## trigonal Zr3PtPd2Zn3 [No. 157], Pd-site In, substituted fraction x = 1/6
LAK results
electronic DOS in a window of about ±0.4 eV centered on the Fermi energy: 0.605 states/eV per atom

## Ag5Pb2O6 [P-31m], N substituting for O, 1 in 12
r2SCAN results
electronic DOS in a window of about ±0.4 eV centered on the Fermi energy: 0.072 states/eV per atom

## Ag2SnSe3 [Cm], neutral Se vacancy (next to 2 Ag and 2 Sn), 36-atom cell
PBE0-1/3 results
remark: doubtful
computed widest band gap in the vicinity of the Fermi level: 1.657 eV
computed gap between the highest occupied and lowest unoccupied levels: 1.657 eV
measured: undoped Ag2SnSe3 (phase not stated): band gap 0.81 eV (293 K, photoelectric measurements)

## hexagonal TaMoRu3Pt3 [No. 187], Ru-site Ag, substituted fraction x = 1/9
r2SCAN results
cell length a: 5.567 Å
c-axis lattice parameter: 4.436 Å
⟨dNN⟩ (dopant site, 12-fold coordination): 2.801 Å
volume change per atom: 0.985 %

## BaGa2Ge2 [Cmcm], neutral Ga vacancy, 30-atom cell, from the pure elements
MACE-MPA-0 (machine-learned potential) results
defect formation enthalpy ΔHf: 1.1 eV

## rhombohedral SrCaBi2O6 [No. 146]
MACE-MPA-0 (machine-learned potential) results
remark: doubtful: this method may have relaxed the cell to another structure than the given one
E_f: -2.0 eV per atom

## tetragonal MnPt7Ge2 [No. 139], (100) surface, film 7.9 angstroms in thickness
r2SCAN results
⟨dNN⟩: 2.530 Å
film thickness t from the outermost nuclear positions: 6.307 Å
minimum interatomic distance: 2.439 Å

## CoRh3Pt2Al8 [Cm]
LDA results
electronic DOS in a window of about ±0.4 eV centered on the Fermi energy: 0.323 states/eV per atom

## tetragonal ZrMn2P2 [No. 139], (100) surface, film 7.6 angstroms in thickness
PBEsol+DMFT results
largest long-lived d-shell local moment in the paramagnetic state: 1.753 Bohr magnetons
instantaneous d-shell moment (maximum over sites): 2.498 Bohr magnetons
m*/m_band: 2.530

## orthorhombic Nb6Mo5Ge [No. 71], (001) surface, film 20.3 angstroms in thickness
r2SCAN results
surface formation energy: 2.9 J/m²

## Ruddlesden-Popper Ba2ZrO4, O-site H (next to 2 Zr), substituted fraction x = 1/20
HSE06 results
computed widest band gap in the vicinity of the Fermi level: 4.536 eV
computed gap between the highest occupied and lowest unoccupied levels: 0.000 eV

## TaNb2Ge2 [P4/mbm]
PBEsol results
electronic DOS in a window of about ±0.4 eV centered on the Fermi energy: 0.549 states/eV per atom

## monoclinic Cd3Zn2Te3Se2 [No. 8]
HSE06 results
density: 5.579 g/cm3
⟨dNN⟩: 2.628 Å
cell length a: 14.45 Å
cell parameter along the b axis: 4.395 Å
c-axis lattice parameter: 10.82 Å
conventional unit-cell parameter β: 119.1 °

## Zr3TiMo2N6 [C2/m]
r2SCAN results
cell length a: 15.75 Å
cell parameter along the b axis: 3.053 Å
c-axis lattice parameter: 5.639 Å
density: 7.318 g/cm3
⟨dNN⟩: 2.180 Å
conventional unit-cell parameter β: 90.19 °

## NbPd, thin (100)-oriented layer, about 9 Å thick, orientation given in the ordered crystal's axes, with tantalum in place of the outermost niobium
PBEsol results
electronic DOS in a window of about ±0.2 eV centered on the Fermi energy: 0.972 states/eV per atom

## Ga3Al2P2Sb3 [R3m], (11-20) surface, 4.1 Å film
PBEsol results
surface formation energy: 0.5 J/m²

## orthorhombic Zr2PdSi2 [No. 71], neutral Si-site vacancy, 35-atom host supercell
HSEsol results
electronic DOS in a window of about ±0.4 eV centered on the Fermi energy: 0.478 states/eV per atom

## cubic PdHg [No. 198]
r2SCAN results
electronic DOS in a window of about ±0.2 eV centered on the Fermi energy: 0.387 states/eV per atom

## Ru2Si [C2/m], (001) surface, 16.2 Å film
PBEsol results
electron work function: 4.7 eV

## hexagonal RuBr3 [No. 193], neutral Br-site vacancy, 24-atom host supercell
r2SCAN+rVV10 results
mean outward displacement of first-shell atoms from the defect site: 0.092 Å
max. displacement of host atoms: 0.172 Å

## tetragonal Ti6RhCu [No. 139], (100) surface, film 10.6 angstroms in thickness
r2SCAN+SOC results
remark: doubtful: it includes the strain energy of another functional's geometry
surface formation energy: 2.0 J/m²

## monoclinic GaAl3AsP2Bi [No. 8]
PET-OMAD-S (machine-learned potential) results
E_f: -0.3 eV per atom

## tetragonal GdRuSi [No. 129], (100) surface, film 6.3 angstroms in thickness
PBEsol results
electronic DOS in a window of about ±0.2 eV centered on the Fermi energy: 0.763 states/eV per atom
spin polarization near the Fermi level: -9.04 %
largest single-site spin moment (m_max): 6.820 Bohr magnetons

## tetragonal NaAgGa2Te4 [No. 82]
r2SCAN0 results
computed bandgap energy: 2.5 eV